Relaxed structures from a DFT study of As on Ga's site at the Ga core of the 30° Shockley partial in GaP (F-43m)

They can include metastable forms and reference structures, such as a clean host or a free molecule. Learned potentials proposed many of the starting structures, and made any amorphous part.

The defect in the dipole's cell (AsGa287P288, charge -2), relaxed in r2SCAN:
576
Lattice="20.6184 -18.908 0.9328 19.5518 18.908 -0.8187 0 0 15.4207" pbc="T T T"
P 12.011 9.05 -0.333
Ga 27.627 9.819 -0.286
P 16.531 5.896 -0.167
Ga 25.435 6.672 -0.189
P 18.738 9.035 -0.153
P 25.411 9.027 -0.2
Ga 14.253 9.832 -0.221
P 14.277 12.202 -0.203
P 21.063 2.74 -0.05
Ga 16.592 3.536 -0.101
Ga 23.277 3.527 -0.069
P 23.219 5.886 -0.134
Ga 18.761 6.675 -0.135
Ga 20.967 9.818 -0.148
P 20.972 12.176 -0.118
Ga 16.522 12.973 -0.13
Ga 23.197 12.964 -0.144
P 16.582 15.335 -0.056
P 23.22 15.32 -0.07
Ga 14.622 0.387 0.046
Ga 18.825 16.133 -0.027
P 12.471 -0.452 0.12
P 25.473 -0.43 0.126
Ga 21.176 0.381 0.064
Ga 12.492 -2.819 0.26
Ga 25.785 -2.767 0.263
P 28.16 -6.67 0.41
Ga 10.322 -6.069 0.427
P 10.347 -3.759 0.439
P 30.401 -3.439 0.422
Ga 30.395 -5.822 0.504
P 8.075 -6.75 0.567
Ga 5.88 -2.785 0.704
Ga 32.671 -2.698 0.819
P 5.931 -0.419 0.905
Ga 3.78 0.41 0.945
P 39.607 -0.405 1.041
Ga 37.416 0.399 1.089
P 32.839 -0.348 1.188
P 4.07 2.765 1.166
Ga 6.352 3.512 1.267
P 6.393 5.887 1.344
Ga 33.152 3.601 1.421
P 33.196 5.944 1.458
Ga 8.645 6.655 1.517
P 10.99 2.684 1.638
P 30.947 2.852 1.589
Ga 28.766 6.675 1.57
P 28.752 9.029 1.605
Ga 10.89 9.862 1.572
P 9.228 -0.623 1.652
Ga 13.212 3.521 1.743
P 13.161 5.891 1.668
P 26.55 5.893 1.73
Ga 15.396 6.678 1.745
P 15.382 9.044 1.719
Ga 24.303 9.817 1.736
Ga 26.595 3.535 1.799
P 19.884 5.891 1.802
Ga 22.106 6.674 1.793
P 22.081 9.031 1.776
Ga 17.619 9.822 1.771
P 17.633 12.184 1.798
P 24.302 12.17 1.764
Ga 19.867 12.97 1.817
P 17.726 2.748 1.85
P 24.382 2.743 1.873
Ga 19.944 3.531 1.866
P 19.912 15.329 1.89
Ga 22.14 16.132 1.879
P 15.69 -0.408 2.004
P 22.25 -0.412 2.033
P 28.822 -0.395 1.958
Ga 11.324 0.35 1.992
Ga 17.88 0.39 1.99
Ga 24.437 0.385 2.034
P 18.012 -16.141 2.101
Ga 20.24 -15.343 2.081
P 20.216 -3.552 2.121
Ga 15.784 -2.768 2.119
Ga 22.435 -2.768 2.136
P 20.298 -12.982 2.158
Ga 15.861 -12.187 2.205
Ga 22.533 -12.199 2.181
P 15.863 -9.833 2.233
P 22.548 -9.837 2.208
Ga 18.083 -9.049 2.198
P 18.058 -6.692 2.185
P 24.769 -6.697 2.238
Ga 13.62 -5.94 2.237
Ga 20.279 -5.909 2.179
P 13.591 -3.584 2.191
P 26.952 -3.542 2.229
Ga 30.899 0.601 2.237
Ga 11.428 -9.12 2.333
Ga 24.786 -9.06 2.265
P 11.427 -6.786 2.347
Ga 27.005 -5.901 2.311
Ga 9.218 -2.912 2.317
Ga 29.182 -2.706 2.279
P 29.279 -9.867 2.407
P 31.526 -6.663 2.46
Ga 6.97 -5.952 2.513
P 6.984 -3.606 2.58
Ga 33.778 -5.907 2.652
P 33.831 -3.543 2.723
Ga 36.098 -2.775 2.814
P 2.686 -0.408 2.842
Ga 7.243 0.319 2.789
Ga 0.512 0.405 2.888
P 36.325 -0.414 3.002
Ga 34.132 0.366 3.084
P 7.523 2.676 3.178
P 34.249 2.754 3.297
Ga 32.093 6.722 3.408
Ga 9.798 3.429 3.509
Ga 29.873 3.686 3.525
P 9.779 5.83 3.469
P 29.857 6.008 3.52
P 12.014 9.048 3.524
Ga 12.011 6.665 3.572
Ga 14.256 9.83 3.636
Ga 27.637 9.822 3.554
P 14.365 2.744 3.708
P 27.715 2.755 3.72
P 16.53 5.897 3.689
P 23.224 5.894 3.722
Ga 18.76 6.676 3.721
Ga 25.443 6.684 3.663
P 18.741 9.037 3.701
P 25.417 9.037 3.652
Ga 20.97 9.821 3.707
P 14.278 12.198 3.656
P 20.979 12.18 3.733
Ga 16.522 12.972 3.729
Ga 23.206 12.973 3.706
P 21.062 2.746 3.812
Ga 16.587 3.535 3.757
Ga 23.275 3.535 3.79
P 16.579 15.334 3.807
P 23.247 15.328 3.771
Ga 18.821 16.133 3.833
P 18.971 -0.401 3.945
Ga 14.541 0.385 3.897
Ga 21.167 0.387 3.947
Ga 27.788 0.373 3.908
P 21.337 -16.137 4
Ga 16.906 -15.345 4.043
Ga 23.586 -15.346 4.031
Ga 19.099 -2.759 4.04
P 12.36 -0.426 3.964
P 25.588 -0.403 3.961
P 16.963 -12.982 4.117
P 23.647 -12.982 4.11
Ga 19.188 -12.194 4.093
P 19.198 -9.833 4.124
Ga 21.427 -9.05 4.132
P 21.406 -6.69 4.117
Ga 16.944 -5.905 4.114
Ga 23.638 -5.91 4.15
P 23.577 -3.55 4.084
P 16.891 -3.549 4.06
Ga 12.456 -2.787 4.099
Ga 25.805 -2.755 4.125
Ga 25.899 -12.22 4.196
P 25.92 -9.845 4.205
Ga 14.754 -9.05 4.172
P 14.733 -6.698 4.166
P 12.542 -9.847 4.256
Ga 28.162 -9.05 4.31
P 28.168 -6.668 4.263
Ga 10.303 -5.971 4.261
P 10.284 -3.636 4.258
P 30.432 -3.441 4.269
P 8.079 -6.738 4.411
Ga 30.408 -5.831 4.354
Ga 5.917 -2.761 4.545
Ga 32.728 -2.735 4.66
P 6.039 -0.408 4.702
Ga 3.866 0.389 4.745
Ga 31.002 0.61 4.724
P 39.587 -0.406 4.917
P 33.068 -0.41 5.038
Ga 37.397 0.4 4.965
P 4.092 2.753 5.007
Ga 6.38 3.475 5.108
Ga 33.189 3.614 5.246
P 6.406 5.866 5.188
P 33.212 5.958 5.313
P 30.993 2.868 5.396
Ga 8.651 6.649 5.364
Ga 10.892 9.864 5.427
P 9.082 -0.561 5.5
P 10.982 2.68 5.503
P 13.159 5.891 5.525
Ga 28.749 6.748 5.469
P 28.742 9.086 5.481
Ga 13.197 3.519 5.601
Ga 26.6 3.548 5.635
P 26.553 5.909 5.586
Ga 15.393 6.678 5.601
Ga 22.107 6.678 5.648
P 15.384 9.044 5.576
P 22.082 9.035 5.632
Ga 17.621 9.821 5.626
Ga 24.305 9.822 5.591
P 24.303 12.174 5.618
P 24.394 2.75 5.723
P 17.72 2.752 5.709
Ga 19.94 3.535 5.725
P 19.883 5.895 5.659
P 17.642 12.182 5.651
Ga 19.875 12.971 5.669
P 19.931 15.33 5.738
Ga 22.164 16.135 5.721
P 29.075 -0.33 5.802
Ga 17.845 0.393 5.846
Ga 20.237 -15.341 5.935
P 15.648 -0.398 5.852
P 22.302 -0.401 5.884
Ga 11.162 0.319 5.868
Ga 24.509 0.39 5.878
P 18.008 -16.139 5.952
P 20.3 -12.979 6.012
Ga 22.536 -12.192 6.036
P 18.063 -6.682 6.046
Ga 20.286 -5.9 6.038
P 13.561 -3.554 6.04
P 20.225 -3.542 5.982
Ga 15.76 -2.756 5.974
Ga 22.447 -2.759 5.994
Ga 15.873 -12.174 6.059
P 15.87 -9.82 6.092
P 22.555 -9.828 6.063
Ga 18.09 -9.039 6.056
Ga 24.795 -9.049 6.117
P 24.786 -6.681 6.091
Ga 13.607 -5.907 6.092
P 26.994 -3.514 6.08
Ga 29.233 -2.671 6.122
Ga 11.419 -9.063 6.188
P 11.404 -6.723 6.189
Ga 27.025 -5.881 6.164
Ga 9.175 -2.765 6.19
P 29.282 -9.869 6.26
P 31.528 -6.66 6.319
Ga 6.97 -5.94 6.363
P 6.981 -3.601 6.435
Ga 33.783 -5.912 6.515
P 33.838 -3.548 6.596
Ga 36.101 -2.767 6.678
P 2.753 -0.405 6.662
Ga 7.31 0.313 6.715
Ga 0.576 0.404 6.716
P 36.31 -0.403 6.891
Ga 34.117 0.428 6.974
P 7.512 2.69 7.057
P 34.258 2.791 7.151
Ga 29.885 3.62 7.333
P 9.779 5.841 7.326
Ga 32.093 6.739 7.255
Ga 9.782 3.441 7.357
P 29.874 5.968 7.363
Ga 12.01 6.672 7.427
P 12.014 9.057 7.383
Ga 27.627 9.852 7.424
P 16.528 5.9 7.545
Ga 25.441 6.684 7.522
P 25.416 9.04 7.51
Ga 14.259 9.83 7.494
P 14.286 12.198 7.516
P 14.356 2.746 7.564
P 27.714 2.782 7.566
Ga 16.577 3.537 7.613
Ga 23.284 3.535 7.644
P 23.223 5.894 7.578
Ga 18.758 6.679 7.578
P 18.741 9.04 7.559
Ga 20.97 9.824 7.563
P 20.98 12.184 7.591
Ga 16.532 12.971 7.581
Ga 23.207 12.976 7.561
P 23.245 15.333 7.631
Ga 27.915 0.432 7.718
P 21.067 2.747 7.664
P 16.602 15.331 7.654
Ga 18.848 16.132 7.683
P 21.358 -16.136 7.841
P 12.329 -0.411 7.821
P 18.962 -0.395 7.792
P 25.693 -0.383 7.791
Ga 14.508 0.386 7.756
Ga 21.175 0.387 7.789
Ga 16.925 -15.336 7.898
Ga 23.603 -15.347 7.867
Ga 19.198 -12.189 7.949
P 16.876 -3.538 7.914
P 23.602 -3.536 7.935
Ga 19.09 -2.753 7.893
P 16.974 -12.974 7.971
P 23.656 -12.982 7.958
Ga 25.907 -12.219 8.034
P 19.209 -9.827 7.978
Ga 14.749 -9.035 8.026
Ga 21.437 -9.043 7.987
P 14.719 -6.681 8.02
P 21.42 -6.681 7.97
Ga 16.936 -5.895 7.969
Ga 23.652 -5.898 8.003
Ga 12.43 -2.764 7.962
Ga 25.836 -2.739 7.976
P 12.53 -9.819 8.108
P 25.925 -9.841 8.054
P 28.171 -6.662 8.119
Ga 10.29 -5.931 8.121
P 10.256 -3.602 8.113
P 30.428 -3.433 8.132
Ga 28.165 -9.046 8.162
Ga 30.409 -5.824 8.213
P 8.072 -6.717 8.273
Ga 5.916 -2.763 8.4
Ga 32.71 -2.72 8.514
P 6.028 -0.403 8.58
Ga 3.858 0.396 8.607
P 39.677 -0.411 8.754
Ga 37.5 0.401 8.781
P 32.964 -0.368 8.866
P 4.084 2.762 8.863
Ga 6.362 3.514 8.951
P 6.399 5.893 9.044
Ga 33.199 3.63 9.105
P 33.217 5.969 9.158
Ga 8.65 6.659 9.218
P 30.975 2.942 9.26
Ga 28.76 6.731 9.309
P 28.745 9.076 9.331
Ga 10.892 9.876 9.287
P 10.975 2.691 9.356
P 13.158 5.894 9.381
P 26.56 5.906 9.442
P 15.384 9.046 9.435
Ga 24.302 9.82 9.447
P 9.081 -0.544 9.507
Ga 13.19 3.522 9.455
Ga 26.617 3.544 9.513
P 19.88 5.891 9.512
Ga 15.392 6.68 9.458
Ga 22.103 6.675 9.503
P 22.079 9.033 9.487
Ga 17.621 9.826 9.484
P 17.641 12.188 9.513
P 24.299 12.173 9.475
Ga 19.876 12.976 9.528
P 17.713 2.749 9.561
P 24.407 2.75 9.574
Ga 19.935 3.531 9.575
P 19.933 15.337 9.605
Ga 22.169 16.138 9.585
P 15.609 -0.395 9.722
P 22.33 -0.399 9.712
P 28.964 -0.338 9.717
Ga 11.161 0.338 9.739
Ga 17.822 0.39 9.7
Ga 24.548 0.391 9.704
P 18.044 -16.138 9.793
Ga 20.264 -15.34 9.781
P 20.232 -3.54 9.825
Ga 15.744 -2.752 9.833
Ga 22.456 -2.757 9.841
Ga 31.072 0.692 9.76
P 20.313 -12.978 9.865
Ga 15.881 -12.168 9.909
Ga 22.546 -12.193 9.887
P 15.874 -9.817 9.938
P 22.56 -9.828 9.917
Ga 18.095 -9.036 9.906
P 18.068 -6.68 9.891
P 24.789 -6.68 9.946
Ga 20.29 -5.898 9.887
P 13.539 -3.544 9.902
P 26.992 -3.51 9.944
Ga 24.798 -9.047 9.969
Ga 13.595 -5.899 9.952
Ga 27.025 -5.877 10.022
Ga 29.231 -2.676 9.999
P 29.283 -9.859 10.117
Ga 11.41 -9.04 10.05
P 11.382 -6.687 10.062
Ga 9.162 -2.764 10.061
P 31.526 -6.641 10.183
Ga 6.963 -5.945 10.224
P 6.977 -3.608 10.293
Ga 33.785 -5.901 10.366
P 33.845 -3.534 10.44
Ga 36.121 -2.778 10.52
Ga 7.259 0.369 10.541
P 2.775 -0.4 10.552
Ga 0.576 0.401 10.608
P 36.429 -0.425 10.683
Ga 34.274 0.398 10.715
P 7.484 2.724 10.904
P 34.303 2.765 10.97
Ga 32.101 6.727 11.103
Ga 9.764 3.443 11.2
Ga 29.874 3.677 11.21
P 9.774 5.841 11.184
P 29.868 6 11.235
P 12.013 9.054 11.237
Ga 12.008 6.668 11.282
Ga 14.254 9.835 11.35
Ga 27.635 9.83 11.283
P 14.345 2.738 11.42
P 27.724 2.755 11.441
P 16.524 5.891 11.401
P 23.225 5.891 11.429
Ga 18.755 6.673 11.432
Ga 25.442 6.683 11.375
P 18.739 9.035 11.413
P 25.416 9.038 11.364
Ga 20.969 9.821 11.418
P 14.277 12.206 11.373
P 20.981 12.182 11.447
Ga 16.523 12.976 11.442
Ga 23.208 12.973 11.419
P 21.066 2.744 11.51
Ga 16.574 3.528 11.47
Ga 23.28 3.531 11.491
P 16.581 15.339 11.525
P 23.252 15.334 11.495
Ga 18.827 16.135 11.544
P 18.981 -0.402 11.618
Ga 14.465 0.38 11.646
Ga 21.187 0.385 11.615
P 21.352 -16.137 11.709
Ga 16.951 -15.335 11.733
Ga 23.598 -15.348 11.727
Ga 19.098 -2.759 11.737
P 12.247 -0.417 11.741
P 25.638 -0.391 11.664
Ga 27.856 0.374 11.715
P 16.982 -12.975 11.819
P 23.655 -12.982 11.818
Ga 19.203 -12.189 11.8
P 19.208 -9.829 11.83
Ga 21.436 -9.046 11.84
P 21.414 -6.686 11.822
Ga 16.943 -5.903 11.816
P 16.886 -3.547 11.754
P 23.591 -3.545 11.788
Ga 12.423 -2.768 11.839
Ga 25.821 -2.744 11.842
Ga 25.901 -12.204 11.891
P 12.54 -9.838 11.945
P 25.923 -9.831 11.912
Ga 14.755 -9.046 11.874
P 14.729 -6.694 11.861
Ga 23.646 -5.905 11.858
Ga 28.166 -9.035 12.018
P 28.172 -6.65 11.979
Ga 10.267 -5.901 12.013
P 10.218 -3.536 12.03
P 30.413 -3.384 12.02
P 8.067 -6.73 12.134
Ga 30.406 -5.79 12.077
Ga 5.933 -2.788 12.26
As 31.147 0.553 12.26
Ga 32.718 -2.707 12.358
P 6.116 -0.422 12.447
Ga 3.913 0.396 12.492
P 33.211 -0.354 12.65
P 39.604 -0.403 12.628
Ga 37.407 0.405 12.684
P 4.089 2.764 12.724
Ga 6.351 3.54 12.809
Ga 33.244 3.59 12.922
P 6.395 5.908 12.901
P 31.063 2.776 13.017
P 33.214 5.935 13.004
Ga 8.647 6.665 13.074
Ga 10.891 9.873 13.137
P 10.938 2.666 13.223
P 13.146 5.875 13.237
Ga 28.755 6.708 13.193
P 28.746 9.053 13.196
Ga 13.183 3.498 13.314
P 26.548 5.899 13.297
Ga 15.386 6.668 13.312
P 15.379 9.037 13.286
P 22.078 9.028 13.342
Ga 17.617 9.818 13.337
Ga 24.3 9.811 13.303
P 24.293 12.163 13.336
P 17.725 2.746 13.412
P 24.384 2.743 13.426
Ga 19.944 3.529 13.427
Ga 26.592 3.539 13.357
P 19.883 5.889 13.366
Ga 22.106 6.67 13.356
P 17.638 12.181 13.364
Ga 19.871 12.97 13.382
Ga 22.155 16.136 13.438
P 15.678 -0.41 13.539
Ga 17.872 0.388 13.532
P 19.924 15.331 13.455
Ga 20.243 -15.344 13.646
P 22.28 -0.411 13.565
Ga 24.479 0.381 13.557
P 18.012 -16.135 13.665
P 20.301 -12.982 13.723
Ga 22.536 -12.198 13.744
P 18.061 -6.691 13.745
Ga 20.283 -5.908 13.741
P 13.576 -3.577 13.737
P 20.22 -3.55 13.679
Ga 15.773 -2.768 13.677
Ga 22.441 -2.768 13.693
P 28.929 -0.282 13.724
Ga 11.17 0.342 13.733
Ga 15.877 -12.186 13.76
P 15.868 -9.833 13.791
P 22.551 -9.835 13.773
Ga 24.788 -9.055 13.828
Ga 18.089 -9.047 13.76
P 24.774 -6.693 13.803
Ga 13.614 -5.932 13.797
P 26.974 -3.525 13.8
Ga 11.421 -9.094 13.886
P 11.411 -6.754 13.88
Ga 27.007 -5.884 13.88
Ga 29.175 -2.588 13.875
P 29.281 -9.857 13.972
P 31.522 -6.648 14.031
Ga 6.959 -5.971 14.086
Ga 9.168 -2.894 14.071
Ga 33.771 -5.889 14.222
P 6.955 -3.628 14.174
P 33.814 -3.515 14.309
Ga 36.082 -2.76 14.389
P 2.748 -0.402 14.386
Ga 0.558 0.403 14.44
Ga 7.077 0.387 14.464
P 36.253 -0.392 14.594
Ga 34.053 0.455 14.738
P 9.165 -0.61 14.788
P 7.464 2.727 14.755
P 34.244 2.805 14.878
Ga 29.867 3.425 15.043
P 9.767 5.842 15.04
P 29.88 5.831 15.048
Ga 32.079 6.674 14.955
Ga 9.762 3.449 15.075
Ga 12.006 6.665 15.137
P 14.371 2.738 15.271
P 27.651 2.715 15.288
P 18.974 -0.405 15.486
Ga 27.639 0.341 15.471
P 21.345 -16.138 15.564
Ga 16.92 -15.338 15.615
Ga 23.591 -15.347 15.588
P 16.888 -3.557 15.613
P 23.562 -3.565 15.647
Ga 19.098 -2.764 15.596
P 16.964 -12.979 15.683
P 23.649 -12.984 15.673
Ga 19.19 -12.195 15.658
P 19.198 -9.836 15.687
Ga 14.744 -9.072 15.73
Ga 21.426 -9.055 15.696
P 14.727 -6.715 15.72
P 21.4 -6.698 15.68
Ga 16.94 -5.915 15.673
Ga 23.629 -5.92 15.714
Ga 25.897 -12.213 15.757
P 12.529 -9.88 15.799
P 25.917 -9.842 15.771
Ga 28.158 -9.048 15.876
